Computed values

With transition-state theory on ωB97M-V//r2SCAN+rVV10, we obtain for tetrakis(dimethylamido)hafnium adsorbed on a full inhibitor layer of trimethoxy(phenyl)silane (bound by SiPh(OMe)3 + H* → SiC8H11O2* + CH4O; 2.1 per nm²) on amorphous SiO$_{2}$ surface with an OH density of 4.1 nm⁻² (1.45 nm² cell) (remark: not checked against measurements; one patch of a glass that a learned potential made; the slab has a lower form; with estimated vibrations) an Arrhenius activation energy E$_{a}$,des for desorption of the intact molecule, T = 250 °C of 0.82 eV, a log10[k$_{des}$,mol (s⁻¹)] at 150 °C of 9.3, a log10[k$_{des}$,mol (s⁻¹)] at 250 °C of 11.2 and a log10[k$_{des}$,mol (s⁻¹)] at 350 °C of 12.4. With transition-state theory on optB88-vdW//r2SCAN+rVV10, we obtain for MoCl5 adsorbed on a full inhibitor layer of trimethoxy(phenyl)silane (bound by SiPh(OMe)3 → SiC9H13O3* + ½ H2; 1.3 per nm²) on bare W(110) (1.48 nm² cell) (remark: not checked against measurements; with estimated vibrations) an Arrhenius activation energy E$_{a}$,des for desorption of the intact molecule, T = 400 °C of 3.16 eV, a log10[k$_{des}$,mol (s⁻¹)] at 250 °C of -11.8, a log10[k$_{des}$,mol (s⁻¹)] at 400 °C of -5.0 and a log10[k$_{des}$,mol (s⁻¹)] at 550 °C of -0.7. Calculations on (cyclopentadienyl)tris(dimethylamido)hafnium adsorbed on a full inhibitor layer of butyltrihydroxysilane (bound by Si(nBu)(OH)3 + NH2* → SiC4H11O3* + NH3; 3.4 per nm²), less one molecule per cell, on amorphous Si$_{3}$N$_{4}$ film surface with NH$_{2}$ and NH site densities of 4.3 and 4.3 nm⁻², respectively (1.16 nm² cell) with transition-state theory on optB88-vdW//r2SCAN+rVV10 (remark: not checked against measurements; one patch of a glass that a learned potential made; the reference layer relaxed to a lower form; the slab has a lower form; with estimated vibrations) yield an Arrhenius activation energy E$_{a}$,des for desorption of the intact molecule, T = 250 °C of 1.44 eV, a log10[k$_{des}$,mol (s⁻¹)] at 150 °C of 1.9, a log10[k$_{des}$,mol (s⁻¹)] at 250 °C of 5.2 and a log10[k$_{des}$,mol (s⁻¹)] at 350 °C of 7.5. Calculations on Mo(CO)6 adsorbed on a full inhibitor layer of acetic acid (bound by AcOH + OH* → C2H3O2* + H2O; 5.4 per nm²), less one molecule per cell, on amorphous Al$_{2}$O$_{3}$ surface with an OH density of 7.2 nm⁻² (1.11 nm² cell) with transition-state theory on r2SCAN+rVV10 (remark: not checked against measurements; one patch of a glass that a learned potential made; the reference layer relaxed to a lower form; the slab has a lower form; with estimated vibrations) yield an Arrhenius activation energy E$_{a}$,des for desorption of the intact molecule, T = 250 °C of 0.63 eV, a log10 of the prefactor of molecular desorption in s⁻¹ at 250 °C of 16.4, a log10[k$_{des}$,mol (s⁻¹)] at 150 °C of 8.9, a log10[k$_{des}$,mol (s⁻¹)] at 250 °C of 10.4 and a log10[k$_{des}$,mol (s⁻¹)] at 350 °C of 11.3. With transition-state theory on optB88-vdW//r2SCAN+rVV10, we obtain for tricarbonyl(trimethylenemethane)ruthenium adsorbed on a full inhibitor layer of trimethylamine (bound by NMe3 → C3H8N* + ½ H2; 3.2 per nm²) on bare (0001) face of ruthenium (1.57 nm² cell) (remark: not checked against measurements; it binds more strongly between the inhibitors; rates may be too high at low temperature; with estimated vibrations) an Arrhenius activation energy E$_{a}$,des for desorption of the intact molecule, T = 250 °C of 0.68 eV, a log10[k$_{des}$,mol (s⁻¹)] at 150 °C of 9.4, a log10[k$_{des}$,mol (s⁻¹)] at 250 °C of 11.0 and a log10[k$_{des}$,mol (s⁻¹)] at 350 °C of 12.0. With transition-state theory on HSE06-D3(BJ)//r2SCAN+rVV10, we obtain for HCOOH adsorbed on amorphous HfO$_{2}$ surface with an OH density of 6.7 nm⁻² (1.19 nm² cell) (remark: not checked against measurements; one patch of a glass that a learned potential made) an Arrhenius activation energy E$_{a}$,des for desorption of the intact molecule, T = 250 °C of 1.14 eV, a log10[k$_{des}$,mol (s⁻¹)] at 150 °C of 3.7, a log10[k$_{des}$,mol (s⁻¹)] at 250 °C of 6.3, a log10[k$_{des}$,mol (s⁻¹)] at 350 °C of 8.1 and a log10[k$_{des}$,mol (s⁻¹)] at 450 °C of 9.3.